Computed values

According to DFT (r2SCAN), orthorhombic YCu₃ (Pmmn, #59) has a principal component of the electric field gradient at the yttrium site of 1.64 ×10²¹ V/m² and an yttrium electric field gradient (EFG) asymmetry parameter of 0.10.
According to r2SCAN+rVV10, rhombohedral Tl₃NbSe₃S (R3m, #160) has a principal component of the electric field gradient at the thallium site of -12.3 ×10²¹ V/m², a thallium electric field gradient (EFG) asymmetry parameter of 0.20, a principal component of the electric field gradient at the niobium site of -0.56 ×10²¹ V/m², a niobium electric field gradient (EFG) asymmetry parameter of 0.00, a magnitude of CQ(Nb) of 4.37 MHz and a highest nuclear quadrupole resonance frequency of niobium of 0.728 MHz.